First-principles data

PW91 gives the Al-In compound AlIn (R-3m) (remark: doubtful: the k-mesh, or the interpolation on it, may be too coarse) a density of states N(E) averaged over approximately E_F ± 0.4 eV of 0.344 states/eV per atom.
DFT-LDA gives the Co-Ag-Cu compound CoAgCu2 (P3m1) a density of states N(E) averaged over approximately E_F ± 0.4 eV of 0.764 states/eV per atom, a spin polarization near the Fermi level of -56.85 % and a largest atomic spin magnetic moment of 1.654 μB.
GGA-PBE gives a Ti_Ta center in ZrTaC2 (zirconium tantalum carbide) (P4/mmm) (1-in-8 doping, with -1.6% equibiaxial strain parallel to (001)) a density of states N(E) averaged over approximately E_F ± 0.4 eV of 0.254 states/eV per atom.
DFT-LDA gives a Sn_In center in InAuSb2 (indium gold antimonide) (R3m) (1 of 7 replaced) a density of states N(E) averaged over approximately E_F ± 0.4 eV of 0.603 states/eV per atom.
r²SCAN gives HfZr2N3 (hafnium zirconium nitride) (P-3m1) a density of states N(E) averaged over approximately E_F ± 0.4 eV of 0.320 states/eV per atom.
rSCAN predicts that ZnIn2 (I4/mcm) has a density of states N(E) averaged over approximately E_F ± 0.4 eV of 0.374 states/eV per atom.
GGA-PBEsol predicts that a Zr_Ta center in TiTaSi4 (titanium tantalum silicide) (F222) (16.7% Zr doping) has a density of states N(E) averaged over approximately E_F ± 0.4 eV of 0.264 states/eV per atom.
GGA-PBEsol gives a Se_As center (next to 3 B and 1 Ga) in InGaBAs3 (P3m1) (1 of 12 replaced) (remark: doubtful) a density of states N(E) averaged over approximately E_F ± 0.4 eV of 0.160 states/eV per atom.
GGA-PBEsol gives a V_C× center in TiHfCN (R3m) (supercell size: 28 atoms) a density of states N(E) averaged over approximately E_F ± 0.4 eV of 0.300 states/eV per atom.
optB88-vdW predicts that Sn3SiGe2C2 (Cmm2) has a density of states N(E) averaged over approximately E_F ± 0.4 eV of 0.292 states/eV per atom and a frequency of the highest optical mode at Γ in the computed cell of 653.6 cm⁻¹.
optB88-vdW predicts that a Fe_W center in WTaSe3Te (P3m1) (1 of 4 replaced) has a density of states N(E) averaged over approximately E_F ± 0.4 eV of 0.483 states/eV per atom, a spin polarization near the Fermi level of 19.54 %, a total spin moment per cell of 1.349 μB and a largest atomic spin magnetic moment of 1.731 μB.
GGA-PBEsol predicts that an In_Au center in beta-Ti3Au (1 of 8 replaced) has a density of states N(E) averaged over approximately E_F ± 0.4 eV of 1.052 states/eV per atom.
LAK predicts that face-centered cubic Pb (remark: doubtful) has a density of states N(E) averaged over approximately E_F ± 0.4 eV of 0.524 states/eV per atom.
GGA-PBEsol predicts that a V_Ti× center (site 3 of 3) in NbTi3Si4 (niobium titanium silicide) (Pmmm) (supercell size: 32 atoms) has a density of states N(E) averaged over approximately E_F ± 0.4 eV of 0.632 states/eV per atom.
WC predicts that VNb2TaO8 (Cmm2) has a density of states N(E) averaged over approximately E_F ± 0.4 eV of 0.491 states/eV per atom, a spin polarization near the Fermi level of 33.43 % and a largest atomic spin magnetic moment of 2.182 μB.
GGA-PBE predicts that a V_In× center in B1 InN (supercell size: 32 atoms) (remark: doubtful) has a density of states N(E) averaged over approximately E_F ± 0.4 eV of 0.387 states/eV per atom.
GGA-PBEsol predicts that a Bi_Ti center in a sheet of TiMoTe4 (titanium molybdenum telluride) (25% Bi doping) has a density of states N(E) averaged over approximately E_F ± 0.4 eV of 0.613 states/eV per atom.
GGA-PBE gives a Zr_Nb center in Ta-Nb-Al compound TaNbAl6 (Cmmm) (doped at 1 in 4, biaxially strained by -0.75% in the (010) plane (tetragonal {001})) a density of states N(E) averaged over approximately E_F ± 0.4 eV of 0.193 states/eV per atom.
DFT-LDA predicts that a Bi_Pb center in Sn2PbSi5 (tin lead silicide) (Cm) (1 of 4 replaced) has a density of states N(E) averaged over approximately E_F ± 0.4 eV of 0.158 states/eV per atom.
revPBE gives a S_As center in InGaNAs (P3m1) (11.1% S doping) a density of states N(E) averaged over approximately E_F ± 0.4 eV of 0.246 states/eV per atom.
r²SCAN predicts that a Pb_Ti center (site 1 of 3) in HfTi5N6 (hafnium titanium nitride) (P-1) (1 of 15 replaced) has a density of states N(E) averaged over approximately E_F ± 0.4 eV of 0.400 states/eV per atom.
r²SCAN predicts that a Ta_P× center (site 3 of 7) in TaWMo5P7 (tantalum tungsten molybdenum phosphide) (P3m1) (supercell size: 42 atoms) has a density of states N(E) averaged over approximately E_F ± 0.4 eV of 0.404 states/eV per atom.
GGA-PBE predicts that a neutral Ag-on-Al antisite (next to 12 Al) in AlAg (P4/mmm) (24-atom cell) (remark: doubtful) has a density of states N(E) averaged over approximately E_F ± 0.4 eV of 0.318 states/eV per atom.
r²SCAN predicts that CoWP (Pnma) has a density of states N(E) averaged over approximately E_F ± 0.4 eV of 0.567 states/eV per atom.
PBE+D2 predicts that Nb2Mo2S5Se3 (P3m1) (remark: doubtful) has a density of states N(E) averaged over approximately E_F ± 0.4 eV of 0.382 states/eV per atom.
revPBE gives Pd4Si3Ge (R3) (remark: doubtful: the average over energy may be far from the value at the Fermi level itself, and can even change the other way) a density of states N(E) averaged over approximately E_F ± 0.4 eV of 0.375 states/eV per atom.
RPBE predicts that simple cubic Ge (Pm-3m) has a density of states N(E) averaged over approximately E_F ± 0.4 eV of 0.502 states/eV per atom.
r²SCAN gives a V_Hf× center in rock salt HfN (Fm-3m) (supercell size: 32 atoms) a density of states N(E) averaged over approximately E_F ± 0.4 eV of 0.280 states/eV per atom.
rev-vdW-DF2 predicts that a Hf_Zr center in ZrMoS4 (zirconium molybdenum sulfide) (R3m) (1 of 4 replaced) (remark: doubtful) has a density of states N(E) averaged over approximately E_F ± 0.4 eV of 0.178 states/eV per atom.
GGA-PBE gives a W_Nb× center in NbW2CrP2 (niobium tungsten chromium phosphide) (P4mm) (supercell size: 24 atoms) a density of states N(E) averaged over approximately E_F ± 0.4 eV of 0.571 states/eV per atom.
AM05 predicts that a Ti_Ta× center in TiTaC2 (titanium tantalum carbide) (R-3m) (supercell size: 28 atoms) has a density of states N(E) averaged over approximately E_F ± 0.4 eV of 0.283 states/eV per atom.
DFT-LDA gives Ni2PAs (P3m1) a density of states N(E) averaged over approximately E_F ± 0.4 eV of 0.552 states/eV per atom.